Computed values

In the lab, PbSnS2 (Pnma) shows an optical gap of 1.05 eV. We ran HISS on PbSnS2 (R-3m) and found that its calculated VBM–CBM gap is 0.3 eV.
When Zn2Cd3SSe4 (Imm2) (+0.75% (001) biaxial strain) is calculated with r²SCAN, the calculated VBM–CBM gap is 1.3 eV.
We ran HSE06 on RbCsAuBi (Ama2) and found that its calculated VBM–CBM gap is 1.3 eV.
We ran r²SCAN on Al4PSb3 (Amm2) and found that its calculated VBM–CBM gap is 0.8 eV.
When Mn4Co4BiSb3 (P-43m) is calculated with GGA-PBEsol, the calculated VBM–CBM gap is 0.0 eV.
When Ca2Mg2Au4AlGa (C222) is calculated with LDA, the calculated VBM–CBM gap is 0.0 eV.
We ran DD-r²SCANH on InSeI (indium selenoiodide) (C2/m) and found that its calculated VBM–CBM gap is 2.9 eV.
When chalcopyrite AuInS2 (using the AgInS2 cell parameters) is calculated with HSEsol+SOC (remark: doubtful: the gap is so narrow that the bands may be crossed or inverted), the calculated VBM–CBM gap is 0.1 eV.
When V2RhC (R-3m) is calculated with r²SCAN+SOC, the calculated VBM–CBM gap is 0.0 eV.
We ran HSE06 on BaMg2SeS2 (Immm) (+3% [001] uniaxial strain, lateral dimensions fixed) and found that its calculated VBM–CBM gap is 2.8 eV.
We ran LDA (VWN) on NiIr2 (P-3m1) (using the RuIr2 cell parameters) and found that its calculated VBM–CBM gap is 0.0 eV.
We ran HSE06 on ordered Mg0.75Zn0.25O (P-6m2) (-0.75% (0001) biaxial strain) and found that its calculated VBM–CBM gap is 4.1 eV.